Calculations on DyMnSi in P4/nmm with r2SCAN yield a volume of 19.1 Å³/atom.
With r2SCAN, we obtain for tetragonal Na2Li2Mn2P2S in I4mm, tetragonal a volume of 17.5 Å³/atom.